DFT results

V₂MoMn(110) surface in F4̄3m, slab thickness = 8.3 Å
functional: r²SCAN
work function: 4.73 eV

SrPd₂Ga in P6₃/mmc
functional: r²SCAN
density of states within about 0.4 eV of the Fermi level: 0.435 states/eV per atom

Y₄Au₅In(110) surface in P4/mmm, slab thickness = 5.0 Å
functional: r²SCAN
density of states within about 0.2 eV of the Fermi level: 0.758 states/eV per atom

CrAl₃, (0001) thin film, thickness ≈ 9 Å
functional: HSE
density of states within about 0.2 eV of the Fermi level: 0.341 states/eV per atom
spin polarisation near the Fermi level: -37.98 %
largest spin moment on one atom: 3.625 μB